Simulation summary

Compound & Space group & Case & Method & Remark & Result & experiment \\
\hline
Al1 N5 Sc2 Y2 & R3m & +2% uniaxial strain along [1-100] & rev-vdW-DF2 & - & calculated electronic band gap 0.16 eV & - \\
BiSeCl & P63mc & on the lattice of BiSeBr & rVV10 & - & calculated electronic band gap 1.18 eV & - \\
Cd1 In2 Se4 & I$\bar{4}$2m & - & DD-RSH-CAM & - & calculated electronic band gap 1.97 eV & Cd1 In2 Se4 (α, P-42m): band gap = 1.55 eV (indirect, photoconductivity) \\
Al1 K1 S3 & Cmc2$_1$ & on the lattice of KTlS3 & PBE0-1/3 & - & calculated min. direct gap 2.744 eV & - \\
Al5N2As3 & R3m & - & DFT-HSE06 & - & average DOS within approximately ±0.2 eV of the Fermi level 0.033 states/eV per atom & - \\
VIr7 & Fm-3m & - & DFT-HSE06 & - & calculated electronic band gap 0.00 eV & - \\
ordered PbS$_{0.8}$Te$_{0.2}$ & P3m1 & - & DFT (LDA) & doubtful & conduction-band effective mass 0.39 m_0 & - \\
Ag1 Cd2 Ga1 Se4 & I$\bar{4}$2m & - & DFT-PBEsol & - & calculated electronic band gap 0.32 eV & Ag1 Cd2 Ga1 Se4 (phase not stated): band gap = 1.74 eV (77 K, approximate value) \\
In1 Mg3 Ni2 Sc4 & Amm2 & - & DFT-r2SCAN & - & ΔH$_f$ -0.32 eV atom⁻¹ & - \\
HfSiO4 & P63mc & on the lattice of TiSiO4 & DFT-HSE06 & - & average nearest-neighbour interatomic distance 1.605 Å; mean Hf-site bond distance (CN = 4) 1.851 Å & - \\
Cu2 Ga1 In1 S4 & I$\bar{4}$ & +0.75% uniaxial strain along [110] & PET-OMAD-S (machine-learned potential) & - & atomic volume 19.5 A^3/atom & - \\
ordered Ga$_{0.4}$Al$_{0.6}$N & R3m & - & LAK & - & directionally averaged hole effective mass (harmonic mean) 0.629 m_0 & - \\